Simulation summary

When RbTlHg₂Sb₂ in P3̄m1 is calculated with MACE-MPA-0+D3(BJ) (machine-learned potential) (remark: without LO-TO splitting), the top optical phonon is 139 cm⁻¹.

We ran MACE-MPA-0 (machine-learned potential) on ZnSnBi₂ in Pmmn (remark: without LO-TO splitting) and found that its top optical phonon is 117 cm⁻¹.

We ran PET-MAD-S 1.6 (machine-learned potential) on Y4HfN5 in I4/m (remark: without LO-TO splitting) and found that its top optical phonon is 507 cm⁻¹.

We ran r2SCAN+D3(BJ) on C₄₀H₆₀N₂O₆ in P1̄ (at 4 GPa) (remark: doubtful: the cell isn't fully relaxed; without LO-TO splitting) and found that its top optical phonon is 3275 cm⁻¹.

When As₂S₇ in P1̄ is calculated with PET-OMAD-S+D3(BJ) (machine-learned potential) (remark: without LO-TO splitting), the top optical phonon is 457 cm⁻¹.

We ran MACE-MPA-0 (machine-learned potential) on V4Ni3 in P6/mmm (remark: without LO-TO splitting) and found that its top optical phonon is 346 cm⁻¹.

We ran PET-OMAD-S (machine-learned potential) on PbN3Br in P21/m (remark: without LO-TO splitting) and found that its top optical phonon is 2088 cm⁻¹.

When PbMn₂N₃ in Cmcm is calculated with PET-OMat-S (machine-learned potential) (remark: without LO-TO splitting), the top optical phonon is 731 cm⁻¹.

When Rb₂Sn₃Te₅ in C2/m is calculated with PBEsol (remark: without LO-TO splitting), the top optical phonon is 158 cm⁻¹.

We ran PBEsol on Ti₆CoPd in Pm3̄ (remark: without LO-TO splitting) and found that its top optical phonon is 298 cm⁻¹.

When Nb₂Co₃NiSi₄ in P4̄m2 is calculated with PBEsol (remark: without LO-TO splitting), the top optical phonon is 556 cm⁻¹.

When CaRh₃Ga₂ in P6/mmm is calculated with PET-MAD-S 1.6 (machine-learned potential) (remark: without LO-TO splitting), the top optical phonon is 286 cm⁻¹.